Computed values

| Formula | Space group | Case | Method | Remark | Result |
|---|---|---|---|---|---|
| InBN2 | P-6m2 | on the lattice of GaBN2 | r2SCAN+rVV10 | - | density of states N(E) averaged over approximately E_F ± 0.2 eV 0.159 states/eV per atom; Fermi velocity averaged over the Fermi surface 3.590 10⁵ m/s |
| SnTe2 | P-3m1 | - | DFT-LDA | - | density of states N(E) averaged over approximately E_F ± 0.2 eV 0.556 states/eV per atom; Fermi velocity averaged over the Fermi surface 9.564 10⁵ m/s |
| CuZnS2 | P3m1 | +1% biaxial strain in the (0001) plane | DFT (PBE) | - | density of states N(E) averaged over approximately E_F ± 0.2 eV 0.518 states/eV per atom; Fermi velocity averaged over the Fermi surface 3.601 10⁵ m/s; strain energy 1.600 meV per atom; mean biaxial stress (tension positive) 1.360 GPa |
| Ni5PtMn2 | P4/mmm | uniaxially strained by -1% along [100] | DFT (PBEsol) | - | density of states N(E) averaged over approximately E_F ± 0.2 eV 1.079 states/eV per atom; spin polarization ratio near the Fermi energy 13.19 %; maximum local spin moment 3.227 μ_B; strain energy 0.652 meV per atom; tension-positive uniaxial stress -1.730 GPa |
| In2AgAu2 | P3m1 | - | r2SCAN+D3(BJ) | doubtful | density of states N(E) averaged over approximately E_F ± 0.2 eV 0.322 states/eV per atom |
| WNbS4 | Cm | (100) in-plane biaxial strain of +1.2% | GFN1-xTB (tight binding) | - | density of states N(E) averaged over approximately E_F ± 0.2 eV 0.772 states/eV per atom; mean biaxial stress (tension positive) 2.091 GPa |
| LaCeTe6 | - | sheet, biaxial strain ε_∥ = -0.5% | DFT (r2SCAN) | doubtful | density of states N(E) averaged over approximately E_F ± 0.2 eV 0.325 states/eV per atom; spin polarization ratio near the Fermi energy 44.15 %; maximum local spin moment 0.873 μ_B |
| NiCoNb2Si2 | R-3m | - | DFT (PBE) | doubtful | density of states N(E) averaged over approximately E_F ± 0.2 eV 0.485 states/eV per atom |
| Co3NiGe4 | R3 | on the lattice of Co3NiSi4 | DFT (PBE) | - | density of states N(E) averaged over approximately E_F ± 0.2 eV 0.386 states/eV per atom |
| ordered Si0.5Ge0.125Sn0.375 | Cm | - | DFT-LDA | - | density of states N(E) averaged over approximately E_F ± 0.2 eV 0.105 states/eV per atom; modulus of rigidity (Hill average) 38.44 GPa; modulus of elasticity (Hill average) 96.55 GPa; Poisson's ratio (Hill) 0.256; empirical Vickers hardness estimate 5.804 GPa; longitudinal sound speed in the polycrystalline material 5.047 km/s |
| MoPF | P-6m2 | - | MS2 | - | density of states N(E) averaged over approximately E_F ± 0.2 eV 0.645 states/eV per atom; maximum local spin moment 0.000 μ_B |
| PdNi3 | Cmmm | - | DFT (PBE) | - | density of states N(E) averaged over approximately E_F ± 0.2 eV 1.460 states/eV per atom; Fermi velocity averaged over the Fermi surface 2.817 10⁵ m/s; spin polarization ratio near the Fermi energy -66.69 %; maximum local spin moment 0.675 μ_B |
| W2NbTa2C5 | R-3m | under an applied pressure of 10 GPa | LAK | - | density of states N(E) averaged over approximately E_F ± 0.2 eV 0.288 states/eV per atom |
| WCrB2 | Amm2 | +2.4% biaxial (100) strain at constant perpendicular cell length | DFT (PBEsol) | - | density of states N(E) averaged over approximately E_F ± 0.2 eV 0.644 states/eV per atom; Fermi velocity averaged over the Fermi surface 3.829 10⁵ m/s; strain energy 26.37 meV per atom; mean biaxial stress (tension positive) 17.02 GPa |
| ordered Hf0.5Ti0.5WMo | Imm2 | (001) in-plane biaxial strain of -2% | AM05 | - | density of states N(E) averaged over approximately E_F ± 0.2 eV 0.487 states/eV per atom |
| PbLaFe2O6 | R32 | - | DFT (PBEsol) | - | density of states N(E) averaged over approximately E_F ± 0.2 eV 0.366 states/eV per atom; spin polarization ratio near the Fermi energy -51.59 %; maximum local spin moment 2.695 μ_B |